Formula	Space group	Method	Result
monoclinic CaY<sub>3</sub>Co	No. 12	DFT-r2SCAN	4d-projected electron count per Y site in the occupied bands 2.1; occupied Y 4d band centre relative to E<sub>F</sub> -1.23 eV; 3d-projected electron count per Co site in the occupied bands 7.9; occupied Co 3d band centre relative to E<sub>F</sub> -1.90 eV
orthorhombic YNiSn	No. 62	DFT-r2SCAN	V<sub>zz</sub>(Y) -1.59 ×10²¹ V/m²; quadrupole asymmetry parameter for yttrium 0.96; V<sub>zz</sub>(Ni) 2.17 ×10²¹ V/m²; quadrupole asymmetry parameter for nickel 0.97; magnitude of the Ni quadrupole coupling constant 8.49 MHz; highest-frequency Ni NQR line 4.86 MHz
rhombohedral TlBi(SeO<sub>4</sub>)<sub>2</sub>	No. 148	DFT-r2SCAN	mean atoms-in-molecules (AIM) charge on Tl 0.87 e; mean atoms-in-molecules (AIM) charge on Bi 2.17 e; mean atoms-in-molecules (AIM) charge on Se 2.95 e; mean atoms-in-molecules (AIM) charge on O -1.12 e
Ag2InCl5	Cm	r2SCAN+rVV10	ΔE<sub>f</sub> -0.98 eV per atom
FeNiP6	C2/m	DFT-r2SCAN	3d-projected electron count per Fe site in the occupied bands 7.1; occupied Fe 3d band centre relative to E<sub>F</sub> -2.15 eV; 3d-projected electron count per Ni site in the occupied bands 8.7; occupied Ni 3d band centre relative to E<sub>F</sub> -3.66 eV; 3p-projected electron count per P site in the occupied bands 3.4; occupied P 3p band centre relative to E<sub>F</sub> -4.66 eV
rhombohedral Sc<sub>4</sub>Ni<sub>2</sub>PdZn	No. 166	DFT-r2SCAN	DOS at E<sub>F</sub> 0.74 per eV per atom
orthorhombic Ca<sub>3</sub>Cu<sub>4</sub>Si<sub>4</sub>	No. 71	DFT-r2SCAN	shortest Cu–Si distance 2.34 angstrom; shortest Ca–Cu distance 3.09 angstrom
monoclinic Tl<sub>2</sub>MnPdBr<sub>6</sub>	No. 12	r2SCAN+U+rVV10	shortest Pd–Br distance 2.45 angstrom; shortest Mn–Br distance 2.58 angstrom; shortest Tl–Pd distance 3.24 angstrom
orthorhombic Ag<sub>2</sub>SnBi	No. 57	r2SCAN+rVV10	computed energy gap 0.00 eV
La3Cr2N6	I4/mmm	DFT-r2SCAN	bulk modulus under hydrostatic loading 165 GPa
hexagonal Y<sub>3</sub>Au<sub>5</sub>	No. 189	DFT-r2SCAN	cell volume per atom 22.1 Å^3/atom
hexagonal CaCu<sub>2</sub>Zn	No. 194	DFT-r2SCAN	magnitude of the Cu quadrupole coupling constant 29.6 MHz; highest-frequency Cu NQR line 14.8 MHz; V<sub>zz</sub>(Zn) 8.27 ×10²¹ V/m²; quadrupole asymmetry parameter for zinc 0.00; magnitude of the Zn quadrupole coupling constant 24.4 MHz; highest-frequency Zn NQR line 7.32 MHz
orthorhombic BaPdThSe<sub>3</sub>	No. 63	r2SCAN+rVV10	ΔE<sub>f</sub> -1.86 eV per atom
monoclinic KBa<sub>2</sub>PuO<sub>6</sub>	No. 14	r2SCAN+U	shortest Pu–O distance 1.99 angstrom; shortest K–O distance 2.61 angstrom; shortest Ba–O distance 2.65 angstrom
Ta3FeB7	Cmcm	DFT-r2SCAN	5d-projected electron count per Ta site in the occupied bands 3.9; occupied Ta 5d band centre relative to E<sub>F</sub> -4.68 eV; 3d-projected electron count per Fe site in the occupied bands 6.9; occupied Fe 3d band centre relative to E<sub>F</sub> -2.71 eV; 2p-projected electron count per B site in the occupied bands 2.6; occupied B 2p band centre relative to E<sub>F</sub> -6.50 eV
orthorhombic BaLa<sub>2</sub>Se<sub>4</sub>	No. 62	r2SCAN+rVV10	shortest La–Se distance 2.92 angstrom; shortest Ba–Se distance 3.31 angstrom